| Compound | Symmetry | Functional | Result |
|---|---|---|---|
| LaYSeS | R3m | DFT (r2SCAN) | Bader partial charge averaged over La sites 1.46 e; Bader partial charge averaged over Y sites 1.77 e; Bader partial charge averaged over Se sites -1.50 e; Bader partial charge averaged over S sites -1.73 e |
| ScHfNiCu | F-43m | DFT (r2SCAN) | Bader partial charge averaged over Sc sites 1.53 e; Bader partial charge averaged over Hf sites 1.35 e; Bader partial charge averaged over Ni sites -1.59 e; Bader partial charge averaged over Cu sites -1.29 e |
| RbAcMgSe3 | P21/m | r2SCAN+rVV10 | Bader partial charge averaged over Rb sites 0.82 e; Bader partial charge averaged over Mg sites 1.63 e; Bader partial charge averaged over Ac sites 2.00 e; Bader partial charge averaged over Se sites -1.49 e |
| thenardite (sodium sulfate) | Fddd | DFT (r2SCAN) | Bader partial charge averaged over Na sites 0.90 e; Bader partial charge averaged over S sites 4.07 e; Bader partial charge averaged over O sites -1.47 e |
| Zr6C4P | Cmcm | DFT (r2SCAN) | Bader partial charge averaged over Zr sites 1.72 e; Bader partial charge averaged over C sites -2.12 e; Bader partial charge averaged over P sites -1.86 e |
| LiSrPuSe3 | P21/m | r2SCAN+rVV10 | Bader partial charge averaged over Li sites 0.86 e; Bader partial charge averaged over Sr sites 1.53 e; Bader partial charge averaged over Pu sites 1.72 e; Bader partial charge averaged over Se sites -1.37 e |
| Ba2Pd4Ga3Ge | P-4m2 | DFT (r2SCAN) | Bader partial charge averaged over Ba sites 1.27 e; Bader partial charge averaged over Pd sites -0.78 e; Bader partial charge averaged over Ga sites 0.22 e; Bader partial charge averaged over Ge sites -0.07 e |
| Bi2ScS4Br | C2/m | r2SCAN+rVV10 | Bader partial charge averaged over Bi sites 1.40 e; Bader partial charge averaged over Sc sites 1.88 e; Bader partial charge averaged over S sites -1.01 e; Bader partial charge averaged over Br sites -0.62 e |